Ce-doped monoclinic Hf<sub>0.5</sub>Zr<sub>0.5</sub>O<sub>2</sub> (P21/c) with 6.25% of cation sites substituted (σ = 0, single SQS configuration, Hf<sub>15</sub>Zr<sub>15</sub>Ce<sub>2</sub>O<sub>64</sub>) was studied in PBEsol, where its tr(ε^S)/3 (static, relative) equals 20.3, its smallest principal component of the clamped static dielectric tensor equals 16.9, its middle eigenvalue of the static dielectric tensor at fixed strain equals 20.9 and its highest principal component of the static clamped-strain permittivity equals 23.1. A top Zn atom (originally bonded to 4 Cl) carrying 2 acac (the surface has 2 Cl fewer) on exposed (100) plane of delta-phase ZnCl<sub>2</sub> (cell area 1.82 nm²) was studied in r²SCAN+rVV10, where its net Bader charge on the Zn atom equals 1.37 e, its Q<sub>Bader</sub>(ligands, total) equals -1.35 e, its outward movement of the Zn atom equals 0.60 Å, its shortest Zn–surface bond length equals 2.35 Å and its CN of Zn to the surface (remaining bonds, excluding ligands) equals 2.